| Crystal | Space group | System | Functional | Remark | ⟨d(Si–P)⟩ (defect Si, 2 neighbors, 64-site cell, 1 k-point) [angstrom] | Mean separation of the defect's phosphorus atom from 3 neighbouring phosphorus atoms in a cell of 64 lattice sites sampled at one k-point [angstrom] | Total spin moment m_spin [μ_B] |
|---|---|---|---|---|---|---|---|
| zinc-blende InP | F-43m, no. 216 | Si_In–P_In complex, q = +1, point group Cs | r2SCAN | the defect has a further local mode, which wasn't calculated; further local modes may be missing | 2.253 | 2.290 | 0 |